Si(100)(2×1) saturated with one NH2/H pair per dimer (all NH2 on one side of the row), reaction Si-H* + Ru(dmbd)(CO)3 → Si-Ru(CO)3(dmbd·H)* (Ru(dmbd)(CO)3 = tricarbonyl(2,3-dimethylbutadiene)ruthenium), 1.18 nm² cell; rev-vdW-DF2//r2SCAN+rVV10 (remark: r2SCAN+rVV10 missed its lab check on barriers; the saddle may be that of another motion); activation energy from the adsorbed state 1.61 eV; saddle-point energy relative to the isolated reactants 1.06 eV
amorphous SiO2 with 4.1×10¹⁴ OH/cm², reaction [C4H12NSi]* + RuCpEt(CO)2 → [C4H12NSi]Ru(C5H5)Et(CO)* + CO (RuCpEt(CO)2 = dicarbonyl(cyclopentadienyl)(ethyl)ruthenium) at a full inhibitor layer of bis(dimethylamino)dimethylsilane (bound by SiMe2(NMe2)2 + H* → SiC4H12N* + C2H7N; 2.1 per nm²), less one molecule per cell,, 1.45 nm² cell; rev-vdW-DF2//r2SCAN+rVV10 (remark: not checked against measurements; one patch of a glass that a learned potential made; the reference layer relaxed to a lower form; the slab has a lower form); E(adsorbed products) − E(separated reactants) 1.25 eV; overall energy change of reaction from isolated reactants to isolated products 1.43 eV
bare Cu(111) surface, reaction Hf(OiPr)4 → Hf(OiPr)3* + OiPr* (Hf(OiPr)4 = tetraisopropoxohafnium) at a full inhibitor layer of acetic acid (bound by AcOH → C2H3O2* + ½ H2; 6.7 per nm²), 1.48 nm² cell; r2SCAN+rVV10 (remark: not checked against measurements; a higher saddle may lie on the way; a surface atom is drawn up, over an unknown barrier; from a constrained structure, not a true saddle; the inhibitors move aside, over an unknown barrier); saddle-point energy relative to the isolated reactants 1.84 eV; activation energy from the adsorbed state 2.67 eV; ΔETS = ETS(with inhibitor) − ETS(without inhibitor), best site on each surface 3.29 eV
bare W(110), tetrakis(dimethylamido)hafnium adsorbed on a full inhibitor layer of (3-aminopropyl)triethoxysilane (bound by APTES → SiC7H18NO2* + C2H5O*; 1.3 per nm²), 1.48 nm² cell, gas at 10 Pa; transition-state theory on r2SCAN+rVV10 (remark: not checked against measurements; the reference layer relaxed to a lower form; with estimated vibrations); log10 of the equilibrium fractional coverage by the intact molecule at 250 °C, ignoring reactions -9.2
bare Ru(0001) surface, reaction Hf(NMe2)4 → C8H23HfN4* + H* (by C-H scission; Hf(NMe2)4 = tetrakis(dimethylamido)hafnium) at a full inhibitor layer of butyl(dimethylamino)dimethylsilane (bound by SiMe2(nBu)(NMe2) → SiC8H20N* + ½ H2; 1.9 per nm²), less one molecule per cell,, 1.57 nm² cell, gas at 10 Pa; transition-state theory on rev-vdW-DF2//r2SCAN+rVV10 (remark: not checked against measurements; a higher saddle may lie on the way; an unconfirmed saddle; the inhibitors move aside, over an unknown barrier; with estimated vibrations); Ea(from adsorbed state, 250 °C) in the Arrhenius rate law 0.24 eV; log10 of the surface reaction rate constant relative to the adsorbed state, k in s⁻¹, T = 250 °C 10.8; log10 of the probability of reaction per gas-surface collision at 250 °C 0.0
a-HfO2 with 6.7 F/nm², reaction [C6H7N]* + HfCl4 → [C6H7N]·HfCl4 at a full inhibitor layer of aniline (bound by aniline → aniline*; 3.3 per nm²), less one molecule per cell,, 1.19 nm² cell, gas at 10 Pa; transition-state theory on optB88-vdW//r2SCAN+rVV10 (remark: not checked against measurements; one patch of a glass that a learned potential made; the slab has a lower form; with estimated vibrations); log10 of the surface reaction rate constant relative to the adsorbed state, k in s⁻¹, T = 250 °C 3.6
bare (100) face of TiN, tricarbonyl(trimethylenemethane)ruthenium adsorbed on a full inhibitor layer of phenol (bound by phenol → C6H5O* + ½ H2; 5.6 per nm²), less one molecule per cell,, 1.78 nm² cell, gas at 10 Pa; transition-state theory on optB88-vdW//r2SCAN+rVV10 (remark: not checked against measurements; with estimated vibrations); log10 of the equilibrium fractional coverage by the intact molecule at 250 °C, ignoring reactions -5.7
bare Pt(111), reaction Ru(dmpd)2 → C14H21Ru* + H* (by C-H scission; Ru(dmpd)2 = bis(2,4-dimethylpentadienyl)ruthenium), 1.07 nm² cell; RPBE//r2SCAN+rVV10 (remark: r2SCAN+rVV10 missed its lab check on barriers; a higher saddle may lie on the way; its electronic state is in doubt); saddle-point energy relative to the isolated reactants 1.98 eV
bare Mo(110) surface, MoO2Cl2 adsorbed on a full inhibitor layer of pinacolborane (bound by HBpin → BC6H12O2* + ½ H2; 2.6 per nm²), 1.54 nm² cell, gas at 10 Pa; transition-state theory on r2SCAN+rVV10 (remark: not checked against measurements; the adsorbed precursor is ionized, so this holds only at about one per cell; with estimated vibrations); log10 of the equilibrium fractional coverage by the intact molecule at 400 °C, ignoring reactions -5.4
amorphous Al2O3 with 7.2 OH per nm², reaction C7H5O2* + H* → PhCOOH at a full inhibitor layer of benzoic acid (bound by PhCOOH + OH* → C7H5O2* + H2O; 4.5 per nm²), 1.11 nm² cell; transition-state theory on ωB97M-V//r2SCAN+rVV10 (remark: r2SCAN+rVV10 missed its lab check on layers' densities and losses; one patch of a glass that a learned potential made; the saddle may be that of another motion; the slab has a lower form); Arrhenius activation energy of the forward reaction at 250 °C 1.17 eV; log10(kf/s⁻¹) at 250 °C 2.2; log10 of the backward rate constant (s⁻¹) at 250 °C 11.7
β-Si3N4(0001) with 6.0 Cl and 6.0 NH per nm², reaction N-H* + RuO4 → N-RuO3(OH)*, 1.50 nm² cell; HSE06-D3(BJ)//r2SCAN+rVV10 (remark: r2SCAN+rVV10 missed its lab check on barriers); activation energy from the adsorbed state 3.29 eV; saddle-point energy relative to the isolated reactants 2.96 eV
amorphous RuO2 film on Ru(0001) bearing 3.8 OH/nm² (model of the native oxide on Ru), tetrakis(ethylmethylamido)hafnium adsorbed, 1.57 nm² cell; r2SCAN+rVV10 (remark: a lower, reacted state exists; includes a change of the surface's moments; includes a rearrangement of the surface; one patch of a glass that a learned potential made); change in the cell's dipole moment on adsorption (positive if its positive end points outward) 0.86 e Å; work function change upon adsorption -0.99 eV; ΔZPE for adsorption 0.05 eV; harmonic ΔS of adsorption at 250 °C and 1 bar -276 J/(mol K)